| Crystal | Space group | Theory | Remark | Excess enthalpy over a mechanical mixture of Pm Bi3GaS3Te3 and Pm Bi3GaS3Se3 [meV per atom] |
|---|---|---|---|---|
| Bi3GaS3Te2Se | Pm | vdW-DF3-opt2 | doubtful: it includes the strain energy of another functional's geometry | 0.172 |